According to r2SCAN+rVV10, La4SbP2 (space group No. 63) has a V/N of 31 A^3/atom.
According to r2SCAN+rVV10, PbHSe (space group No. 14) has a V/N of 27 A^3/atom.
According to r2SCAN meta-GGA, Zn13Ga3 (space group No. 38) has a V/N of 17 A^3/atom.
At the r2SCAN meta-GGA level, Rh5AgIn4 (space group No. 123) shows a V/N of 16 A^3/atom.